In4GaP5 [R3m] was studied in PBEsol, where its electron effective mass equals 0.06 electron masses. Within PBEsol, the InYAl<sub>2</sub>N<sub>4</sub> (11-20) surface [P3m1, No. 156] (5.1 Å film) (remark: doubtful: it includes the strain energy of another functional's geometry) is found to have a surface energy of 1.43 J/m². Within rSCAN, a Cd dopant on an In site (Cd<sub>In</sub>) in InGa<sub>2</sub>PAs<sub>2</sub> [P3m1, No. 156] (1 in 4) (remark: doubtful: it includes the strain energy of another functional's geometry) is found to have a substitution energy of 0.76 eV. hcp In [P6<sub>3</sub>/mmc, No. 194] was studied in PBEsol, where its density of states within about 0.2 eV of the Fermi level equals 0.456 states/eV per atom and its mean Fermi velocity equals 13.79 10⁵ m/s.